Calculated properties

At the DFT-PBEsol level, CdPbSe4Zn (space group I-4) shows a formation enthalpy of -0.4 eV/atom.
According to DFT-r2SCAN, Co3Si (space group Cmcm) has a volume per atom of 10 Å3/atom.
At the DFT (LDA) level, C4H20B4Cl2N2O6 (space group P-1) (under 3 GPa) (remark: doubtful) shows a hole effective mass (harmonic mean over directions) of 5.081 m₀.
According to SCAN, BiNiO3 (space group R-3c) has a near-Fermi-level density of states (DOS, window half-width ≈ 0.2 eV) of 0.364 states/eV per atom.
At the PBEsol+DMFT level, Ba3SrMn2O6 (space group C2) (on the lattice of Ba3SrCu2O6) shows a largest long-lived d-shell local moment in the paramagnetic state of 4.704 μB and a maximum instantaneous local moment of a d shell of 4.735 μB.
At the DFT-r2SCAN level, Ba2CuPtSb2 (space group P-6m2) shows a formation enthalpy of -1.0 eV/atom.
According to DFT-HSE06, Cu2InNiF8 (space group Cmmm) (remark: doubtful: the cells may be in different spin or electronic states, so their differences needn't come from the stated change) has a magnetic moment per atom of 0.2 μB per atom.
At the DFT-PBEsol level, IrNi2Si4V2 (space group P3m1) (uniaxial strain ∥ [0001]: +1%) shows a magnetic moment per atom of 0.2 μB per atom.